Computed values

Compound & Symmetry & System & Theory & Remark & Result \\
\hline
rock-salt SnSe & - & Ir atom occupying a Sn lattice site ($\mathrm{Ir_{Sn}}$), 1 in every 16 substituted & DFT-LDA & doubtful: the moment doesn't fit the electron count, so bands are partly filled on this k-mesh & calculated energy of the lowest unoccupied state relative to the highest occupied state 0.000 eV \\
rhombohedral InSe & - & - & rVV10 & - & calculated energy of the lowest unoccupied state relative to the highest occupied state 0.039 eV \\
CdAg$_2$SiSe$_4$ & #121 & Sb atom occupying a Cd lattice site ($\mathrm{Sb_{Cd}}$), 1 in every 4 substituted & B3LYP & - & calculated energy of the lowest unoccupied state relative to the highest occupied state 0.000 eV \\
CuAu-ordered AlCuSe$_2$ & - & Ni atom occupying a Cu lattice site ($\mathrm{Ni_{Cu}}$), 1 in every 8 substituted & HSE06+D3(BJ) & - & calculated energy of the lowest unoccupied state relative to the highest occupied state 2.004 eV; total spin moment per cell 1 μ_B; largest atomic spin magnetic moment 0.886 μ_B \\